Calculated properties

gaseous Si(SiCl3)Cl, name: chloro(trichlorosilyl)silicon by binary-encounter-Bethe (BEB) theory on G0W0 levels//ωB97X-D3(BJ) (remark: not checked against measurements) -> electron energy at the peak of the ionization cross section 64 eV
gaseous Mg(vinyl)2, name: divinylmagnesium by binary-encounter-Bethe (BEB) theory on G0W0 levels//ωB97X-D3(BJ) (remark: not checked against measurements) -> electron energy at the peak of the ionization cross section 64 eV
gaseous AlH(iPr), name: hydrido(isopropyl)aluminium by binary-encounter-Bethe (BEB) theory on G0W0 levels//ωB97X-D3(BJ) (remark: not checked against measurements) -> electron energy at the peak of the ionization cross section 64 eV
gaseous SiF3(OiPr), name: trifluoro(isopropoxy)silane by binary-encounter-Bethe (BEB) theory on G0W0 levels//ωB97X-D3(BJ) (remark: not checked against measurements) -> electron energy at the peak of the ionization cross section 93 eV
gaseous AsH(vinyl), name: hydrido(vinyl)arsenic by binary-encounter-Bethe (BEB) theory on G0W0 levels//ωB97X-D3(BJ) (remark: not checked against measurements) -> electron energy at the peak of the ionization cross section 62 eV
gaseous GeCl4(NHMe2), name: tetrachloro(dimethylamine)germanium by binary-encounter-Bethe (BEB) theory on G0W0 levels//ωB97X-D3(BJ) (remark: not checked against measurements) -> electron energy at the peak of the ionization cross section 70 eV
gaseous [LiCl]2, name: lithium chloride dimer by binary-encounter-Bethe (BEB) theory on G0W0 levels//ωB97X-D3(BJ) (remark: not checked against measurements) -> electron energy at the peak of the ionization cross section 60 eV
gaseous AlMe2(OH), name: hydroxodimethylaluminium by binary-encounter-Bethe (BEB) theory on G0W0 levels//ωB97X-D3(BJ) (remark: not checked against measurements) -> electron energy at the peak of the ionization cross section 72 eV
gaseous AlH(PH3), name: hydrido(phosphine)aluminium by binary-encounter-Bethe (BEB) theory on G0W0 levels//ωB97X-D3(BJ) (remark: not checked against measurements) -> electron energy at the peak of the ionization cross section 49 eV
gaseous SeMe(SiH3), name: methyl(silyl)selenium by binary-encounter-Bethe (BEB) theory on G0W0 levels//ωB97X-D3(BJ) (remark: not checked against measurements) -> electron energy at the peak of the ionization cross section 60 eV
gaseous ZnCl(OPh), name: chloro(phenoxo)zinc by binary-encounter-Bethe (BEB) theory on G0W0 levels//ωB97X-D3(BJ) (remark: not checked against measurements) -> electron energy at the peak of the ionization cross section 78 eV
gaseous GaH3(NMe3), name: trihydrido(trimethylamine)gallium by binary-encounter-Bethe (BEB) theory on G0W0 levels//ωB97X-D3(BJ) (remark: not checked against measurements) -> electron energy at the peak of the ionization cross section 74 eV
gaseous SbCl2(NMe2), name: dichloro(dimethylamido)antimony by binary-encounter-Bethe (BEB) theory on G0W0 levels//ωB97X-D3(BJ) (remark: not checked against measurements) -> electron energy at the peak of the ionization cross section 68 eV
gaseous GaMe(OH2), name: aqua(methyl)gallium by binary-encounter-Bethe (BEB) theory on G0W0 levels//ωB97X-D3(BJ) (remark: not checked against measurements) -> electron energy at the peak of the ionization cross section 72 eV
gaseous SnH3(SiH3), name: trihydrido(silyl)tin by binary-encounter-Bethe (BEB) theory on G0W0 levels//ωB97X-D3(BJ) (remark: not checked against measurements) -> electron energy at the peak of the ionization cross section 56 eV
gaseous ZnCl2(AsH3), name: (arsine)dichlorozinc by binary-encounter-Bethe (BEB) theory on G0W0 levels//ωB97X-D3(BJ) (remark: not checked against measurements) -> electron energy at the peak of the ionization cross section 70 eV